Calculated properties

Crystal  System  Theory  Lowest net spin N$_α$ − N$_β$ on one CO ligand (Hirshfeld partitioning)  Highest Hirshfeld spin population among the CO ligands
gaseous Fe(chd)(CO)3⁺  doublet, cation of: tricarbonyl(1,3-cyclohexadiene)iron  ωB97X-D3(BJ)  0.00  0.03